First-principles data

BaMoF6 (space group R-3) by BEEF-vdW (remark: doubtful: it includes the strain energy of another functional's geometry) => formation energy -3.12 eV per atom
S6TaZr2 (space group #12), nanosheet, 2 layers by r2SCAN+D3(BJ) => cleavage energy 0.40 J/m²
Mg8YZn4 (space group #12), V_Y× defect, 52-atom cell, from the pure elements by PET-OMat-S (machine-learned potential) => formation energy 1.81 eV
alpha-CNb2 (space group #62) by r2SCAN+SOC => density of states within about 0.4 eV of the Fermi level 0.372 states/eV per atom